First-principles data

Task: estimate the DFT (LDA) result for the (110) facet of KNa2P (space group Fm-3m) (5.1 Å film).
Answer: valence band maximum below the vacuum level 1.90 eV

Q: What does DFT-PBEsol give for the (110) facet of GeTe2 (space group I-42d) (16.4 Å film)?
A: The valence band maximum below the vacuum level is 4.92 eV.